First-principles data

Zr3Ti2TaN6(010) slab (C2/m), 4.7 Å thick layer; HSE06; density of states within about 0.2 eV of the Fermi level: 0.423 states/eV per atom
Ag4Cu, (001)-oriented film, slab thickness ca. 9 Å, Miller indices {111} in the underlying cubic lattice, Li substitution at the outermost Ag positions; PBEsol; density of states within about 0.2 eV of the Fermi level: 0.315 states/eV per atom
Ta3WSe8 (Cm), free-standing 2D crystal, thickness 1 layer; HISS; density of states within about 0.2 eV of the Fermi level: 0.310 states/eV per atom
PdSn4(100) slab (P4/nbm), 12.9 Å thick layer; HISS; density of states within about 0.2 eV of the Fermi level: 0.428 states/eV per atom
TaNb2Si6 (C222), (001) surface, 19.7 Å film; r2SCAN; density of states within about 0.2 eV of the Fermi level: 0.497 states/eV per atom
BaZnGe3 (I4mm); r2SCAN; density of states within about 0.2 eV of the Fermi level: 0.296 states/eV per atom
BaCu2In (P63/mmc); TASK; density of states within about 0.2 eV of the Fermi level: 0.475 states/eV per atom
WInO4 (Cmmm); BEEF-vdW; density of states within about 0.2 eV of the Fermi level: 0.204 states/eV per atom
Hf2RuAu6 (C2/m); optB88-vdW; density of states within about 0.2 eV of the Fermi level: 0.363 states/eV per atom
Hf4RuRh3 (I4/mmm); r2SCAN; density of states within about 0.2 eV of the Fermi level: 0.752 states/eV per atom
Rh5Ge2Si (Pbam), (100) surface, 5.4 Å film; HISS; density of states within about 0.2 eV of the Fermi level: 0.495 states/eV per atom
Ti2Al3 (P4/m); PBEsol; density of states within about 0.2 eV of the Fermi level: 0.616 states/eV per atom; shear modulus (Hill average): 83.01 GPa; Young's modulus (Hill average): 201.2 GPa; elastic constant C11: 211.2 GPa; elastic constant C12: 62.98 GPa; elastic constant C13: 79.02 GPa
TaRuRhGa(100) slab (I-4m2), 4.1 Å thick layer; TM; density of states within about 0.2 eV of the Fermi level: 0.904 states/eV per atom
Hf2Zr3N4(10-10) slab (P-3m1), 8.3 Å thick layer; PBEsol; density of states within about 0.2 eV of the Fermi level: 0.572 states/eV per atom
Mg3PdIn (C2/m), (001) surface, 8.7 Å film; PBEsol (remark: doubtful); density of states within about 0.2 eV of the Fermi level: 0.578 states/eV per atom
La2Sb(101) slab (P4/nmm), 4.1 Å thick layer; r2SCAN+SOC; density of states within about 0.2 eV of the Fermi level: 1.068 states/eV per atom